MgGa2As2 in P2/m by DFT (r2SCAN) → band centre from the Fermi level (filled shells, As 4p) -3.16 eV
Y8SiAs4S3 in R-3m by DFT (r2SCAN) → band centre from the Fermi level (filled shells, As 4p) -3.05 eV, electrons per atom (filled shells, S 3p) 4.7, band centre from the Fermi level (filled shells, S 3p) -5.00 eV
Cs2MgU2Te6 in C2/m by r²SCAN+rVV10 → band centre from the Fermi level (filled shells, Te 5s) -10.63 eV, electrons per atom (filled shells, Te 5p) 4.6, band centre from the Fermi level (filled shells, Te 5p) -2.12 eV
Y3AsP2 in I4/mmm by DFT (r2SCAN) → band centre from the Fermi level (filled shells, P 3p) -2.23 eV